DFT results

Formula & Symmetry & System & Theory & Volume [Å³ per atom] \\
\hline
SnZnCdO$_4$ & Pmma & - & PBE & 13.4 \\
ordered Hf$_{0.25}$Zr$_{0.5}$Ti$_{0.25}$Se$_2$ & P2/m & (100) plane strained biaxially by -1% & rev-vdW-DF2 & 23.8 \\
NbSeTe & P3m1 & (0001) plane strained biaxially by +1.5% & PBE+D3(BJ) & 23.2 \\
Mg2CdCl6 & C2/m & - & PBE+D3(BJ) & 23.1 \\